DFT results

| Compound | Space group | System | Method | Remark | Result |
|---|---|---|---|---|---|
| AuIn2 | Fm-3m | (311) surface, 7.9 Å film | r2SCAN | - | specific surface energy 0.80 J/m^2 |
| LaTiGe | #129 | - | HSE12s | - | DOS near E<sub>F</sub> (about ±0.2 eV) 0.533 states/eV per atom; spin polarisation near the Fermi level -38.86 %; largest atomic spin magnetic moment 1.136 Bohr magnetons |
| FeN<sub>4</sub> | #2 | - | HSE06 | - | largest atomic spin magnetic moment 0.002 Bohr magnetons |
| Hf<sub>4</sub>TiC<sub>2</sub>N<sub>3</sub> | #71 | substitutional chlorine impurity at the carbon site (Cl<sub>C</sub>), 1/6 substitution | r2SCAN | - | DOS near E<sub>F</sub> (about ±0.4 eV) 0.326 states/eV per atom |
| Hf<sub>5</sub>In<sub>2</sub> | - | (100) slab, approx. thickness: 13 Å, orientation: {211} (parent cubic basis), substitution: Sc for outermost Hf | HSEsol+SOC | - | vacuum work function 3.32 eV |
| KScSe<sub>2</sub> | #166 | (11-20) slab, t<sub>film</sub> = 3.9 Å | LDA | doubtful: it includes the strain energy of another functional's geometry | specific surface energy 0.47 J/m^2 |
| MoAs | #156 | substitutional silicon impurity at the arsenic site (Si<sub>As</sub>), 1/18 substitution | r2SCAN | - | DOS near E<sub>F</sub> (about ±0.4 eV) 0.458 states/eV per atom |
| Y<sub>7</sub>RuO<sub>12</sub> | #1 | close dopant pair | r2SCAN | - | d<sub>min</sub>(Ru–Ru) 3.379 Å |
| SrAuBi2 | - | (100) film, about 7 Å thick (on the ordered crystal's own axes) | PBEsol | - | vacuum work function 3.46 eV |
| Hf4SSe5Te2 | P3m1 | neutral Hf vacancy (site 2 of 4), 36-atom cell | r2SCAN+D3(BJ) | - | average outward movement of the atoms coordinating the defect site 0.331 Å; maximum change in position of a host atom 0.796 Å |
| ordered Sc<sub>0.5</sub>In<sub>0.5</sub>N | #15 | neutral lithium at an interstitial site (Li<sub>i</sub>), 32-atom supercell, elemental reference states | r2SCAN-L | doubtful: it includes the strain energy of another functional's geometry | formation energy 3.30 eV |
| Pb<sub>2</sub>CdSe<sub>3</sub> | #164 | - | PET-OMat-S (machine-learned potential) | - | elastic stiffness constant C<sub>44</sub> 22.36 GPa; Poisson's ratio ν<sub>H</sub> in the Hill approximation 0.337; aggregate compressional wave velocity V<sub>P</sub> 3.120 km/s; transverse acoustic velocity v<sub>T</sub> in polycrystalline form 1.548 km/s; Debye temperature from elastic constants 170.7 K |
| K<sub>2</sub>Pd<sub>3</sub>Te<sub>4</sub> | #69 | - | MACE-MPA-0 (machine-learned potential) | - | ΔE<sub>f</sub> -0.63 eV per atom |
| NaH<sub>2</sub>S<sub>2</sub>O<sub>4</sub> | #5 | - | HSE06 | - | theoretical max. energy gap near E<sub>F</sub> 5.223 eV; theoretical HOMO-LUMO gap 5.223 eV |
| Ti<sub>3</sub>Ta<sub>2</sub>NbRu<sub>6</sub> | #99 | neutral ruthenium vacancy (V<sub>Ru</sub>) (next to 2 Nb and 6 Ti), 24-site supercell | HSE06 | - | DOS near E<sub>F</sub> (about ±0.4 eV) 0.423 states/eV per atom |
| Sn5BiSe6 | C2/m | (010) surface, 18.6 Å film | HSE12 | - | theoretical band gap 0.00 eV |
| ScCuOS | #166 | (11-20) slab, t<sub>film</sub> = 5.4 Å | r2SCAN | - | specific surface energy 0.98 J/m^2 |
| TaNb<sub>2</sub>Mo<sub>3</sub> | #123 | - | v2-sregTM | - | DOS near E<sub>F</sub> (about ±0.2 eV) 0.618 states/eV per atom |
| Ca<sub>2</sub>PtAs<sub>2</sub> | - | (001) slab, ≈10-Å-thick layer with the outermost As substituted by Bi, indices in the ordered crystal's lattice basis | PBEsol | - | vacuum work function 4.48 eV |
| Fe<sub>2</sub>Co<sub>3</sub>Ge | #164 | (10-10) slab, t<sub>film</sub> = 13.8 Å | HSE06 | - | DOS near E<sub>F</sub> (about ±0.2 eV) 0.161 states/eV per atom; spin polarisation near the Fermi level 37.59 %; largest atomic spin magnetic moment 3.311 Bohr magnetons |
| Li6NCl3 | P-3m1 | (11-20) surface, 3.6 Å film | PBEsol | - | electron affinity 1.96 eV |
| Sr<sub>2</sub>InSn | #225 | (110) slab, t<sub>film</sub> = 11.3 Å | HSE06 | - | theoretical band gap 0.00 eV |
| Sr<sub>2</sub>CaP<sub>2</sub>O<sub>8</sub> | #166 | - | MACE-MPA-0 (machine-learned potential) | - | elastic stiffness constant C<sub>44</sub> 36.30 GPa; Poisson's ratio ν<sub>H</sub> in the Hill approximation 0.299; aggregate compressional wave velocity V<sub>P</sub> 6.028 km/s; transverse acoustic velocity v<sub>T</sub> in polycrystalline form 3.227 km/s; Debye temperature from elastic constants 458.0 K |
| Ti2NbSi2 | P4/mbm | Sc substituting for Ti, 1 in 12 | r2SCAN | - | substitution energy 0.47 eV |